Calculated properties

Within DFT (PBEsol), KBiTi2O6 (space group I-42m) is found to have a density of 6.283 g/cm³, a mean distance to the nearest neighbour of 2.073 Å, a lattice constant a of 5.434 Å, a lattice constant c of 7.874 Å and a mean distance from the Bi site to its 12 nearest neighbours of 2.742 Å. Measurements on K0.5Bi0.5TiO3 (alloy, tetragonal, P4mm) find a density of 5.77 g/cm³ (ceramic, 298 K, X-ray density, powder XRD Rietveld).
NaAgCl2 (space group P3m1) was studied in PET-OMat-S (machine-learned potential), where its bulk modulus equals 32 GPa.
L10 PtPd (+1.5% equibiaxial strain in (001)) was studied in EAM (force field) (remark: without LO-TO splitting), where its top optical phonon equals 191 cm⁻¹.
CdCl2 (cadmium chloride) (space group R-3m) (+2% equibiaxial strain in (0001)) was studied in DFT (LDA), where its energy relative to the unstrained cell equals 3.955 meV/atom and its mean in-plane stress, positive in tension equals 1.330 GPa.
Within DFT (PBE), CoAgSnSb (space group Pmn2_1) is found to have a density of 8.555 g/cm³, a mean distance to the nearest neighbour of 2.654 Å, a lattice constant a of 3.260 Å, a lattice constant b of 8.744 Å, a lattice constant c of 5.546 Å and a mean distance from the Sn site to its 6 nearest neighbours of 2.845 Å.
CuAuRe2O8 (space group I-4) was studied in DFT (r2SCAN), where its volume equals 13.2 Å³ per atom.
Ni7Al2Ge2 (space group P-6m2) was studied in DFT (PBE), where its density of states within about 0.4 eV of the Fermi level equals 0.524 states/eV per atom.
Within DFT (PBE), LiZnVS4 (space group I-4) (pressurized to 0.5 GPa) is found to have a lattice constant a of 5.630 Å, a lattice constant c of 9.983 Å, a density of 2.640 g/cm³, a mean distance to the nearest neighbour of 2.229 Å and a mean distance from the V site to its 4 nearest neighbours of 2.161 Å.